{"formula": "gaseous WF5(NiPr2)", "case": "name: (diisopropylamido)pentafluorotungsten", "xc": "G0W0@ωB97X-D3(BJ)//ωB97X-D3(BJ)", "remark": "not checked against measurements", "ionisation energy of occupied level 19, counted from the highest, degenerate levels grouped [eV]": 16.3, "ionisation energy of occupied level 20, counted from the highest, degenerate levels grouped [eV]": 16.7, "ionisation energy of occupied level 21, counted from the highest, degenerate levels grouped [eV]": 17.1, "ionisation energy of occupied level 22, counted from the highest, degenerate levels grouped [eV]": 17.5, "ionisation energy of occupied level 23, counted from the highest, degenerate levels grouped [eV]": 17.6, "ionisation energy of occupied level 24, counted from the highest, degenerate levels grouped [eV]": 18.0}
{"formula": "gaseous ZrCl4(py)", "case": "name: tetrachloro(pyridine)zirconium", "xc": "G0W0@ωB97X-D3(BJ)//ωB97X-D3(BJ)", "remark": "not checked against measurements", "ionisation energy of occupied level 19, counted from the highest, degenerate levels grouped [eV]": 21.6, "ionisation energy of occupied level 20, counted from the highest, degenerate levels grouped [eV]": 23.8, "ionisation energy of occupied level 21, counted from the highest, degenerate levels grouped [eV]": 24.0, "ionisation energy of occupied level 22, counted from the highest, degenerate levels grouped [eV]": 24.3, "ionisation energy of occupied level 23, counted from the highest, degenerate levels grouped [eV]": 25.3, "ionisation energy of occupied level 24, counted from the highest, degenerate levels grouped [eV]": 26.3}
{"formula": "gaseous CoCp(thf)", "case": "name: (cyclopentadienyl)(tetrahydrofuran)cobalt", "xc": "G0W0@ωB97X-D3(BJ)//ωB97X-D3(BJ)", "remark": "not checked against measurements", "ionisation energy of occupied level 19, counted from the highest, degenerate levels grouped [eV]": 13.8, "ionisation energy of occupied level 20, counted from the highest, degenerate levels grouped [eV]": 15.1, "ionisation energy of occupied level 21, counted from the highest, degenerate levels grouped [eV]": 15.8, "ionisation energy of occupied level 22, counted from the highest, degenerate levels grouped [eV]": 15.9, "ionisation energy of occupied level 23, counted from the highest, degenerate levels grouped [eV]": 16.5, "ionisation energy of occupied level 24, counted from the highest, degenerate levels grouped [eV]": 16.9}
{"formula": "gaseous Co(allyl)(CO)", "case": "name: (allyl)(carbonyl)cobalt", "xc": "G0W0@ωB97X-D3(BJ)//ωB97X-D3(BJ)", "remark": "not checked against measurements", "ionisation energy of occupied level 19, counted from the highest, degenerate levels grouped [eV]": 18.5, "ionisation energy of occupied level 20, counted from the highest, degenerate levels grouped [eV]": 19.1, "ionisation energy of occupied level 21, counted from the highest, degenerate levels grouped [eV]": 21.5, "ionisation energy of occupied level 22, counted from the highest, degenerate levels grouped [eV]": 25.1, "ionisation energy of occupied level 23, counted from the highest, degenerate levels grouped [eV]": 35.0}